Computed values

When monoclinic InGa3Se3S [Pm] is calculated with HSE06+D3, the computed minimum direct band gap is 1.810 eV and the harmonic mean of the directional hole effective masses is 0.388 m_0.
When orthorhombic lead hexafluorozirconate [Cmme] is calculated with sX-LDA, the computed minimum direct band gap is 6.419 eV.